DFT results

[DFT-PBE] NaBaBi (P63mc): magnetic moment per atom = 0.00 μB per atom
[the RPA on formation and cohesion (on PBEsol's orbitals)] BaAl2S4 (P4/nbm): formation energy in the random phase approximation = -1.76 eV atom⁻¹, cohesive energy in the random-phase approximation = 4.46 eV atom⁻¹
[r2SCAN+rVV10, harmonic] sodium gold antimonide (Na5AuSb2) (R-3m): frequency of the lowest-lying optic mode at the Brillouin-zone centre (r²SCAN, imaginary taken as negative) = 37 cm-1, maximum Γ-point phonon frequency ω_max (r²SCAN, no non-analytic term correction) = 198 cm-1, lowest phonon frequency at cell-doubling wave vectors from r2SCAN (negative values denote imaginary modes) = 9 cm-1, r²SCAN minimum phonon frequency (negative if imaginary, otherwise set to 0) = 0 cm-1, maximum phonon wavenumber at the r2SCAN level = 213 cm-1, avg. phonon freq. (DFT, r2SCAN) = 116 cm-1
[DFT (r2SCAN)] vanadium telluride (V3Te2) (I4/mmm): D_calc = 6.46 g/cm3, cohesive energy = 3.97 eV atom⁻¹, density of states at the Fermi level = 0.521 per eV per atom